Computed values

rutile SnO2 (space group P42/mnm), Mg on Sn's site, charge +1, spin 3/2, about Cs symmetry, nucleus: Sn with 6 O at 2.02 to 2.08 Å, 3.61 Å from the atom with the most spin, mean of 2 alike; HSE06 (remark: a lower, rearranged state exists; the ground state is unsure; the isotropic part lacks core polarization); isotropic ¹¹⁹Sn hyperfine coupling a: 7.33 MHz; axial ¹¹⁹Sn hyperfine coupling b (A∥ = a + 2b): -0.44 MHz